crystal & system & theory & remark & result \\
\hline
bond-breaking step that turns adsorbed SiHCH₃ into adsorbed SiCH₃ plus hydrogen adatom on Si/Ti-terminated Ti₅Si₃(0001) & - & r2SCAN+rVV10//rev-vdW-DF2 & the same calculation in rev-vdW-DF2 missed its lab check; run without spin, with rev-vdW-DF2's change with spin added; the program warned about an electronic state; the barrier may be too low, as DFT didn't follow the whole path & intrinsic activation energy of the surface step, from the adsorbed reactant 0.35 eV \\
reaction Ti(N(CH3)2)Cl* → TiCl* + N(CH3)2* on Si/Ti-terminated C54-TiSi2(131) (axes a < b < c) & - & rev-vdW-DF2 & this method missed its lab check; the saddle has no imaginary mode on a rigid slab & intrinsic activation energy of the surface step, from the adsorbed reactant 1.37 eV \\
bond-breaking step that turns adsorbed CH₃C(CH₂)NCCHN into adsorbed CH₃C(CH)NCCHN plus hydrogen adatom on Co/Si-terminated CoSi₂(110) & - & r2SCAN+rVV10//rev-vdW-DF2 & the same calculation in rev-vdW-DF2 missed its lab check & intrinsic activation energy of the surface step, from the adsorbed reactant 0.33 eV \\
the reaction CH2N* → HCN* + H* on Si-terminated Mo3Si(110) precovered with 17.7 Si per nm² & 1.35 nm² cell & RPBE//rev-vdW-DF2 & the surface itself rearranges; the layer rearranges into a higher form than its reference, and a lower one may exist; the search may have missed a lower arrangement of the layer & intrinsic activation energy of the surface step, from the adsorbed reactant 1.44 eV \\
*NH₃ → *NH₂ + *H over Ir(100) & - & RPBE//rev-vdW-DF2 & - & intrinsic activation energy of the surface step, from the adsorbed reactant 1.21 eV; transition-state energy referenced to the vapor-phase reactant 0.35 eV \\
ligand dissociation step Al(N(CH₃)₂)Cl_ads → AlCl_ads + N(CH₃)₂_ads on the Al-terminated NiAl(100) slab & - & rev-vdW-DF2 & this method missed its lab check & intrinsic activation energy of the surface step, from the adsorbed reactant 0.85 eV \\
the reaction AlH(Cp)* → AlH* + (Cp)* on Al/Cu-terminated θ-CuAl2(101) & - & optB88-vdW//rev-vdW-DF2 & the same calculation in rev-vdW-DF2 missed its lab check; DFT didn't follow the whole path & intrinsic activation energy of the surface step, from the adsorbed reactant 0.72 eV \\
formation of CH₂OH* and H* from CH₃OH* on the Rh(111) slab with Cp preadsorbed at a surface density of 1.9 nm⁻² & slab area 1.57 × 10⁻¹⁴ cm² per cell & RPBE//rev-vdW-DF2 & - & intrinsic activation energy of the surface step, from the adsorbed reactant 0.98 eV; activation barrier for the back reaction starting from separately adsorbed products 0.70 eV \\
the reaction Al(CH3CH(CH2)CH3)F* → Al(CH3CH(CH2)CH3)* + F* on Al/Ru-terminated RuAl(110) & - & rev-vdW-DF2 & this method missed its lab check; the top lies below the separated reactants or products & intrinsic activation energy of the surface step, from the adsorbed reactant 0.52 eV \\
surface reaction MoO₂F₂_ads → MoOF₂_ads + O_ads on Mo(110) with 14.3 × 10¹⁴ cm⁻² of preadsorbed Al & slab area 1.12 × 10⁻¹⁴ cm² per cell & optB88-vdW//rev-vdW-DF2 & the same calculation in rev-vdW-DF2 missed its lab check on clean surfaces' barriers; an adsorbed state may be short-lived; it may split as it lands & intrinsic activation energy of the surface step, from the adsorbed reactant 0.42 eV \\
the reaction SiH2I2* → SiHI2* + H* on Si-terminated PtSi(011) (axes b < a < c) precovered with 10.1 F per nm² & 1.58 nm² cell & RPBE//rev-vdW-DF2 & the surface itself rearranges; the layer rearranges into a lower form than its reference; an adsorbed state may be short-lived; it may split as it lands; the layer has a lower arrangement that the search missed; counts from the reactant's rearranged layer; the top may be too high, as its layer is in a higher form than the reactant's; may include a further rebuilding of the surface; the reactant is unbound in this method, so this means little & intrinsic activation energy of the surface step, from the adsorbed reactant 1.09 eV \\
H₂* → 2 H* on Al-terminated Al₃Ta(110) with 17.2 Al atoms per nm² preadsorbed & slab area 1.4 × 10⁻¹⁴ cm² per cell & optB88-vdW//rev-vdW-DF2 & the same calculation in rev-vdW-DF2 missed its lab check on clean surfaces' barriers; a stray imaginary mode, so a lower structure may lie near & intrinsic activation energy of the surface step, from the adsorbed reactant 1.17 eV \\
reaction (Cp)* → CHCHCHCHCH* on Si-terminated Mo5Si3(110) & - & RPBE//rev-vdW-DF2 & - & intrinsic activation energy of the surface step, from the adsorbed reactant 0.82 eV \\
AlH* → Al* + H* on Ni(111) & - & RPBE//rev-vdW-DF2 & the saddle is mainly another motion than the bond's breaking & intrinsic activation energy of the surface step, from the adsorbed reactant 0.82 eV \\
the reaction OC(O)CHC(O)O* → OC(O)CHCO* + O* on Pt(111) & - & r2SCAN+rVV10//rev-vdW-DF2 & the same calculation in rev-vdW-DF2 missed its lab check & intrinsic activation energy of the surface step, from the adsorbed reactant 1.16 eV \\
dissociation step Mo(NH)(PF₃)(ad) → Mo(PF₃)(ad) + NH(ad) on β-Mo₂N(001) with mixed Mo/N termination & - & r2SCAN+rVV10//rev-vdW-DF2 & the same calculation in rev-vdW-DF2 missed its lab check; close to its periodic image, so may depend on the cell's size; only an estimate, as no saddle converged; the top lies below the separated reactants or products & intrinsic activation energy of the surface step, from the adsorbed reactant 0.30 eV \\
dissociation of adsorbed CH₃N(CH)CH₃ into adsorbed N(CH₃)₂ and CH on the Al-terminated (110) surface of D0₂₃ ZrAl₃ & - & rev-vdW-DF2 & this method missed its lab check & intrinsic activation energy of the surface step, from the adsorbed reactant 0.74 eV \\
surface reaction CH₃I* → CH₃* + I* over η2-CuAl(001) (Al/Cu termination, b < c < a setting) & - & r2SCAN+rVV10//rev-vdW-DF2 & the same calculation in rev-vdW-DF2 missed its lab check & intrinsic activation energy of the surface step, from the adsorbed reactant 0.51 eV; transition-state energy referenced to the vapor-phase reactant -0.11 eV \\
reaction Ru(CH2CHCHCH2)(PhEt)* → Ru(PhEt)* + CH2CHCHCH2* on Ru(0001) precovered with 7.5 NH per nm² & 1.59 nm² cell, PhEt: ethylbenzene & r2SCAN+rVV10//rev-vdW-DF2 & the same calculation in rev-vdW-DF2 missed its lab check on clean surfaces' barriers; an adsorbate's ring lies on the surface, and has nearly left its metal; the layer has a lower arrangement that the search missed; the barrier may be far too high, as the path may not begin at the reactant's lowest pose; a lower path may have been missed; only an estimate, as no saddle converged & intrinsic activation energy of the surface step, from the adsorbed reactant 2.05 eV \\
surface reaction COOH* → CO* + OH* on the Si termination of HfSi(210) indexed with b < c < a & - & optB88-vdW//rev-vdW-DF2 & the same calculation in rev-vdW-DF2 missed its lab check & intrinsic activation energy of the surface step, from the adsorbed reactant 0.18 eV \\
decomposition of surface-bound SiH₂I₂ to surface-bound SiH₂I and I on Si-terminated NbSi₂(101̄2) bearing an I precoverage of 5.2 per nm² & slab area 1.53 × 10⁻¹⁴ cm² per cell & rev-vdW-DF2 & this method missed its lab check on clean surfaces' barriers; the surface itself rearranges; a lower path, on which other bonds change too, may exist & intrinsic activation energy of the surface step, from the adsorbed reactant 1.08 eV \\
the reaction Si2H6* → SiH3SiH2* + H* on Si-terminated tetragonal WSi2(112) precovered with 4.0 N(CH3)2 per nm² & 1.24 nm² cell & RPBE//rev-vdW-DF2 & the reactant is unbound in this method, so this means little & intrinsic activation energy of the surface step, from the adsorbed reactant 1.36 eV \\
reaction TaF₅* → TaF₄* + F* on Si-terminated TaSi₂(101̄2) precovered with 6.5 CH₃ per nm² & slab area 1.53 × 10⁻¹⁴ cm² per cell & optB88-vdW//rev-vdW-DF2 & the same calculation in rev-vdW-DF2 missed its lab check on clean surfaces' barriers; the surface itself rearranges; the layer rearranges into a higher form than its reference, and a lower one may exist; getting through the layer probably has a higher barrier & intrinsic activation energy of the surface step, from the adsorbed reactant 0.60 eV; transition-state energy referenced to the vapor-phase reactant 0.01 eV \\
reaction [CH3][N]1[SiH]2[N]([CH3])[C]12[CH3]* → cyclo[C(CH3)(NCH3)N(CH3)SiH]* on Ni/Si-terminated NiSi(010) (axes b < a < c) & - & rev-vdW-DF2 & this method missed its lab check; a pose with a barely broken bond is lower; it probably has a faster way to split; further bonds break past the saddle; the top lies below the separated reactants or products & intrinsic activation energy of the surface step, from the adsorbed reactant 0.36 eV \\